Computed values

Q: What does r2SCAN meta-GGA give for monoclinic MgTa₅C₆ (C2/m)?
A: The EFG tensor eigenvalue Vzz for Mg is -0.06 ×10²¹ V/m², the EFG asymmetry parameter η at the Mg site is 0.15, the Mg quadrupolar coupling magnitude is 0.291 MHz and the max. NQR freq. (Mg) is 0.087 MHz.

Q: What does r2SCAN+rVV10 give for C20H22N2O (P1)?
A: The EFG tensor eigenvalue Vzz for O is -14.0 ×10²¹ V/m², the EFG asymmetry parameter η at the O site is 0.58, the O quadrupolar coupling magnitude is 8.64 MHz and the max. NQR freq. (O) is 2.45 MHz.

Q: What does r2SCAN meta-GGA give for HfRu4Ga3 (Pmmm)?
A: The EFG tensor eigenvalue Vzz for Hf is 3.21 ×10²¹ V/m², the EFG asymmetry parameter η at the Hf site is 0.33, the Hf quadrupolar coupling magnitude is 262 MHz and the max. NQR freq. (Hf) is 55.5 MHz.

Task: estimate the r2SCAN+rVV10 result for rhombohedral Rb₃PaSb₃Se₈ (R3̄m).
Answer: EFG tensor eigenvalue Vzz for Rb -4.83 ×10²¹ V/m², EFG asymmetry parameter η at the Rb site 0.48, Rb quadrupolar coupling magnitude 15.6 MHz, max. NQR freq. (Rb) 8.08 MHz, EFG tensor eigenvalue Vzz for Sb 3.19 ×10²¹ V/m² and EFG asymmetry parameter η at the Sb site 0.09

Q: What does r2SCAN meta-GGA give for orthorhombic La₃Co₂Ga₂ (Immm)?
A: The EFG tensor eigenvalue Vzz for Co is -4.67 ×10²¹ V/m², the EFG asymmetry parameter η at the Co site is 0.69, the Co quadrupolar coupling magnitude is 47.5 MHz, the max. NQR freq. (Co) is 9.65 MHz, the EFG tensor eigenvalue Vzz for Ga is -4.44 ×10²¹ V/m² and the EFG asymmetry parameter η at the Ga site is 0.38.

Task: estimate the r2SCAN meta-GGA result for tetragonal LaPt₃As (I4mm).
Answer: EFG tensor eigenvalue Vzz for La 0.69 ×10²¹ V/m², EFG asymmetry parameter η at the La site 0.00, La quadrupolar coupling magnitude 3.42 MHz, max. NQR freq. (La) 0.733 MHz, EFG tensor eigenvalue Vzz for As -1.49 ×10²¹ V/m² and EFG asymmetry parameter η at the As site 0.00

Q: What does r2SCAN meta-GGA give for tetragonal Zn₂SiSe₄ (I4̄2m)?
A: The EFG tensor eigenvalue Vzz for Zn is 0.52 ×10²¹ V/m², the EFG asymmetry parameter η at the Zn site is 0.00, the Zn quadrupolar coupling magnitude is 1.54 MHz, the max. NQR freq. (Zn) is 0.462 MHz, the EFG tensor eigenvalue Vzz for Si is 0.28 ×10²¹ V/m² and the EFG asymmetry parameter η at the Si site is 0.00.

Q: What does r2SCAN meta-GGA give for V2FeRu3 (P4/mmm)?
A: The EFG tensor eigenvalue Vzz for V is 0.84 ×10²¹ V/m², the EFG asymmetry parameter η at the V site is 0.00, the V quadrupolar coupling magnitude is 1.06 MHz, the max. NQR freq. (V) is 0.227 MHz, the EFG tensor eigenvalue Vzz for Fe is -0.16 ×10²¹ V/m² and the EFG asymmetry parameter η at the Fe site is 0.00.